Simulation summary

Formula, Space group, System, Method, Energy of substitution [eV]
AgSbO3, C2/m, "arsenic on the antimony site (As_Sb), substituted fraction x = 1/6", r²SCAN+D4, 0.87
Cu3SbS4, Pmn21, "Hf substituting for Sb, 1 in 4", GGA-PBEsol, -3.45
SrLaAgSe3 (strontium lanthanum silver selenide), C2/m, "hafnium on the lanthanum site (Hf_La), substituted fraction x = 1/6", GGA-PBEsol, 2.27
Cd2STe, P3m1, "As substituting for S (site 2 of 3), 1 in 9", PET-MAD-S 1.6 (machine-learned potential), 1.54